compound	theory	remark	result
t-ZrO2(001) (distorted by relaxation)/cubic HfN(100)	r2SCAN+rVV10	this method missed its lab check	out-of-plane ε∞ of the film 4.87
InAs–InAs1−xPx (x = 0.5625) heterointerface grown on InAs0.4375P0.5625(110)	HSE06 with spin–orbit coupling	-	CBM of the second layer relative to the first layer 0.192 eV; VBM of the first layer relative to the second layer 0.319 eV; calculated band gap Eg of the first layer 0.364 eV; calculated band gap Eg of the second layer 0.875 eV
Ta3Rh/HfO2 interface	r2SCAN	a learned potential made the glass; this method failed a lab check: effective work function on HfO₂	effective metal work function 3.859 eV
F-terminated diamond(110)/ZrSi2 interface	r2SCAN with HSE06 band edges	this method failed its lab check	n-type SBH 0.30 eV; p-type SBH 4.99 eV